crystal & space group & system & functional & remark & result \\
\hline
trigonal LiNbO$_3$ & - & - & r²SCAN & with a line 83% as strong at 156 cm⁻¹ & strongest Raman line between 120 and 400 cm⁻¹ 252 cm⁻¹ \\
Sr$_2$SiS$_3$F$_2$ & Pnma & window: 120 400 & r²SCAN & - & strongest Raman line between 120 and 400 cm⁻¹ 362 cm⁻¹; scattering efficiency of the strongest Raman line between 120 and 400 cm⁻¹ 184.4 10⁻⁹ per cm and steradian; scattering efficiency of all the Raman lines between 120 and 400 cm⁻¹, longitudinal ones aside 451.4 10⁻⁹ per cm and steradian; share of the strongest Raman line between 120 and 400 cm⁻¹ in the spectrum's area 35 %; highest vibration at Γ, without the longitudinal shift 639 cm⁻¹ \\
BeGa$_2$S$_4$ & I$\bar{4}$ & - & r²SCAN & with a line 86% as strong at 327 cm⁻¹ & strongest Raman line between 120 and 400 cm⁻¹ 244 cm⁻¹ \\
Li2MoO3(TeO3) & R3 & - & r2SCAN+rVV10 & with a line 99% as strong at 139 cm⁻¹ & strongest Raman line between 120 and 400 cm⁻¹ 243 cm⁻¹ \\
Ca2SiS4 & Pnma & window: 120 400 & PBEsol & - & strongest Raman line between 120 and 400 cm⁻¹ 388 cm⁻¹; scattering efficiency of the strongest Raman line between 120 and 400 cm⁻¹ 322.3 10⁻⁹ per cm and steradian; scattering efficiency of all the Raman lines between 120 and 400 cm⁻¹, longitudinal ones aside 726.4 10⁻⁹ per cm and steradian; share of the strongest Raman line between 120 and 400 cm⁻¹ in the spectrum's area 39 %; highest vibration at Γ, without the longitudinal shift 532 cm⁻¹ \\
SrB$_2$S$_4$ & R$\bar{3}$ & - & r²SCAN & with a line 95% as strong at 329 cm⁻¹ & strongest Raman line between 120 and 400 cm⁻¹ 144 cm⁻¹ \\
GaAsO$_4$ & I$\bar{4}$ & window: 120 400 & PBEsol & - & strongest Raman line between 120 and 400 cm⁻¹ 388 cm⁻¹; scattering efficiency of the strongest Raman line between 120 and 400 cm⁻¹ 282.2 10⁻⁹ per cm and steradian; scattering efficiency of all the Raman lines between 120 and 400 cm⁻¹, longitudinal ones aside 333.2 10⁻⁹ per cm and steradian; share of the strongest Raman line between 120 and 400 cm⁻¹ in the spectrum's area 63 %; highest vibration at Γ, without the longitudinal shift 882 cm⁻¹ \\
KTh$_2$V$_3$O$_{12}$ & C2/c & window: 120 400 & r²SCAN & with a line 88% as strong at 331 cm⁻¹ & strongest Raman line between 120 and 400 cm⁻¹ 350 cm⁻¹ \\
Li3NbO4 & Cmcm & - & r2SCAN+rVV10 & with a line 81% as strong at 275 cm⁻¹ & strongest Raman line between 120 and 400 cm⁻¹ 357 cm⁻¹ \\
BiCl$_3$ & P$\bar{3}$ & window: 120 400 & r2SCAN+D4 & - & strongest Raman line between 120 and 400 cm⁻¹ 253 cm⁻¹; scattering efficiency of the strongest Raman line between 120 and 400 cm⁻¹ 1975.8 10⁻⁹ per cm and steradian; scattering efficiency of all the Raman lines between 120 and 400 cm⁻¹, longitudinal ones aside 2915.9 10⁻⁹ per cm and steradian; share of the strongest Raman line between 120 and 400 cm⁻¹ in the spectrum's area 47 %; highest vibration at Γ, without the longitudinal shift 282 cm⁻¹ \\
Ba4ThTi3O12 & R3m & window: 120 400 & PBEsol & with a line 94% as strong at 255 cm⁻¹ & strongest Raman line between 120 and 400 cm⁻¹ 332 cm⁻¹ \\
Ba$_2$SnS$_3$F$_2$ & Pnma & window: 120 400 & r²SCAN & - & strongest Raman line between 120 and 400 cm⁻¹ 282 cm⁻¹; scattering efficiency of the strongest Raman line between 120 and 400 cm⁻¹ 474.3 10⁻⁹ per cm and steradian; scattering efficiency of all the Raman lines between 120 and 400 cm⁻¹, longitudinal ones aside 1325.8 10⁻⁹ per cm and steradian; share of the strongest Raman line between 120 and 400 cm⁻¹ in the spectrum's area 33 %; highest vibration at Γ, without the longitudinal shift 420 cm⁻¹ \\
Cs$_2$Pb$_2$O$_3$ & I2$_1$3 & window: 120 400 & r²SCAN & - & strongest Raman line between 120 and 400 cm⁻¹ 127 cm⁻¹; scattering efficiency of the strongest Raman line between 120 and 400 cm⁻¹ 552.2 10⁻⁹ per cm and steradian; scattering efficiency of all the Raman lines between 120 and 400 cm⁻¹, longitudinal ones aside 1142.9 10⁻⁹ per cm and steradian; share of the strongest Raman line between 120 and 400 cm⁻¹ in the spectrum's area 44 %; highest vibration at Γ, without the longitudinal shift 588 cm⁻¹ \\
Na2S2O6 & P321 & window: 120 400 & r²SCAN & - & strongest Raman line between 120 and 400 cm⁻¹ 297 cm⁻¹; scattering efficiency of the strongest Raman line between 120 and 400 cm⁻¹ 73.4 10⁻⁹ per cm and steradian; scattering efficiency of all the Raman lines between 120 and 400 cm⁻¹, longitudinal ones aside 134.9 10⁻⁹ per cm and steradian; share of the strongest Raman line between 120 and 400 cm⁻¹ in the spectrum's area 27 %; highest vibration at Γ, without the longitudinal shift 1273 cm⁻¹ \\
RbTaO3 & R3m & - & r²SCAN & with a line 91% as strong at 137 cm⁻¹ & strongest Raman line between 120 and 400 cm⁻¹ 230 cm⁻¹ \\
Rb$_2$SrP$_2$O$_7$ & C2/c & - & r²SCAN & with a line 80% as strong at 346 cm⁻¹ & strongest Raman line between 120 and 400 cm⁻¹ 320 cm⁻¹ \\